{"formula": "monoclinic In2La2TlRb3O8", "sg": "C2/m", "xc": "DFT-r2SCAN", "cell volume per atom [Å3/atom]": 17.6}
{"formula": "galena (PbS)", "sg": "Fm-3m", "case": "Ag substituting for Pb (Ag_Pb), 1 in 16", "xc": "DFT-r2SCAN", "remark": "doubtful: it includes the strain energy of another functional's geometry", "substitution energy E_sub [eV]": 1.47}
{"formula": "monoclinic TaLaCa2O6", "sg": "C2/m", "case": "(0 1 0) surface plane, 11.7 Å film", "xc": "HISS", "computed electronic band gap [eV]": 4.76}
{"formula": "Hf2TiS5Se", "case": "Sb substituting for Hf (next to 6 S) in a sheet, 16.7% Sb", "xc": "DFT-r2SCAN", "remark": "doubtful", "vacuum work function [eV]": 6.00}
{"formula": "TiCo2Al5", "sg": "I4/mmm", "case": "neutral Al vacancy (13-fold site), 32-atom cell, from the pure elements", "xc": "DFT-PBEsol", "E_f [eV]": 3.08}
{"formula": "α-Li2O", "case": "Zr substituting for Li (Zr_Li), 1 in 32", "xc": "MACE-MPA-0+D3(BJ) (machine-learned potential)", "remark": "doubtful", "substitution energy E_sub [eV]": 2.17}
{"formula": "tetragonal Sn2Pd9V", "sg": "P4/mmm", "case": "Si substituting for Sn (Si_Sn), 1 in 4", "xc": "r2SCAN+D3(BJ)-ATM", "substitution energy E_sub [eV]": 0.65}
{"formula": "rhombohedral La8As4PSe3", "sg": "R-3m", "case": "neutral As vacancy (V_As) (site 2 of 2), 32-atom cell, from the pure elements", "xc": "DFT-PBEsol", "E_f [eV]": 3.96}
{"formula": "tetragonal ZnIr4Ca2Ge3", "sg": "P-4m2", "xc": "BEEF-vdW", "electronic density of states near the Fermi level (within about 0.4 eV) [states/eV per atom]": 0.376}
{"formula": "monoclinic Mo2W2NbS10", "sg": "Cm", "xc": "r2SCAN+D3(BJ)", "cell parameter a [Å]": 26.99, "unit-cell edge length b [Å]": 3.211, "cell parameter along the c axis [Å]": 6.330, "ρ_calc [g/cm^3]": 5.973, "⟨dNN⟩ [Å]": 2.404, "conventional unit cell angle β [°]": 99.55}
{"formula": "monoclinic VScO4", "sg": "C2/c", "case": "Ge substituting for vanadium (Ge_V), 1 in 4", "xc": "vdW-DF", "remark": "doubtful: it includes the strain energy of another functional's geometry", "substitution energy E_sub [eV]": 5.37}
{"formula": "orthorhombic CuSrO2", "case": "Mn substituting for Cu (Mn_Cu), 1 in 8", "xc": "r2SCAN+rVV10", "remark": "doubtful", "spin polarisation in the vicinity of the Fermi level [%]": 18.47, "net spin magnetisation per cell [μB]": 3.976}
{"formula": "Ti5In", "sg": "Amm2", "xc": "DFT-PBEsol", "remark": "without LO-TO splitting", "highest-frequency Γ mode without LO–TO splitting [1/cm]": 257}
{"formula": "monoclinic Ge3SiC", "sg": "Cm", "xc": "DFT-HSE06", "remark": "doubtful: it includes the strain energy of another functional's geometry", "E_f [eV per atom]": 0.38}
{"formula": "monoclinic CuGe2P3", "sg": "Cc", "case": "neutral P vacancy (V_P) (site 1 of 3), 36-atom cell", "experiment": "undoped CuGe2P3 (phase not stated): band gap = 0.9 eV (298 K)", "xc": "DFT-HSE06", "computed widest gap in the density of states around EF [eV]": 0.234, "computed E_LUMO − E_HOMO [eV]": 0.000}
{"formula": "Sc3HfAl8", "sg": "R3m", "case": "Mg substituting for Sc (next to 12 Al, 1 Hf and 3 Sc), 1 in 12", "xc": "DFT-r2SCAN", "substitution energy E_sub [eV]": 1.64}
{"formula": "monoclinic Mo3W4Ta4", "sg": "C2/m", "case": "(1 0 0) surface plane, 14.3 Å film", "xc": "MACE-MPA-0 (machine-learned potential)", "surface energy per unit area [J/m²]": 3.21}
{"formula": "W2SSeTe2", "sg": "P3m1", "case": "P substituting for S, 1 in 4", "xc": "r2SCAN+D3(BJ)", "cell parameter a [Å]": 3.386, "cell parameter along the c axis [Å]": 13.28, "mean dopant-site bond length (CN = 3) [Å]": 2.437, "relative change in mean atomic volume [%]": -0.591}
{"formula": "monoclinic TiHf5Si6", "sg": "C2", "xc": "SevenNet-0 (machine-learned potential)", "cell volume per atom [Å3/atom]": 16.8}
{"formula": "orthorhombic Y4BS3", "sg": "Cmmm", "xc": "DFT-PBEsol", "cell volume per atom [Å3/atom]": 20.1}
{"formula": "monoclinic Ge3SSeTe", "sg": "Cm", "case": "neutral S-on-Se antisite (S_Se), 24-atom cell", "xc": "DFT-PBEsol", "average outward movement of the atoms coordinating the defect site [Å]": -0.047, "largest displacement magnitude among host-lattice atoms [Å]": 0.092}
{"formula": "Ba3Zr2TaO9", "sg": "P-3m1", "case": "Cl substituting for O (next to 2 Zr), 1 in 18", "xc": "SevenNet-l3i5 (machine-learned potential)", "substitution energy E_sub [eV]": 4.16}
{"formula": "monoclinic SnMg4Te2Se3", "sg": "Cm", "xc": "PET-OMat-S (machine-learned potential)", "remark": "doubtful: the cell and its end members may not have kept one structure", "energy relative to the composition-weighted average of Mg4SnTe5 and Mg4SnSe5 in their Imm2 forms [meV/atom]": 2.542}
{"formula": "orthorhombic SnRh5", "sg": "Cmmm", "xc": "SevenNet-l3i5 (machine-learned potential)", "E_f [eV per atom]": -0.18}